Simulation summary

A Si_Al center in Al2MgSe4 (R-3m) was studied in HSE06, where its ε(+/-) − Ev equals 1.24 eV and its Ec − ε(+/-) equals 0.84 eV.
A Vac_Nb[0] center in VNbO5 (Pnma) (Nb-rich limit) was studied in r2SCAN, where its E_f (unrelaxed) equals 20.16 eV and its Δμ_tot equals 1 μB.
Within r2SCAN, the RbZn4B3O9 (1 0 1) surface (P2/c) (2 O termination above Zn and B, from the bulk band edges) is found to have a VBM depth below vacuum of 6.70 eV.
Within HSE06, a Pb_Bi center in BiSrO2Br (Cmcm) is found to have an ε(+/0) − Ev of 0.67 eV, an Ec − ε(+/0) of 3.58 eV, an ε(0/-) − Ev of 1.07 eV and an Ec − ε(0/-) of 3.19 eV.